## gaseous InMe3(py)⁺, doublet, cation of: trimethyl(pyridine)indium
ωB97X-D3(BJ) results
largest C-In-N angle: 103 degrees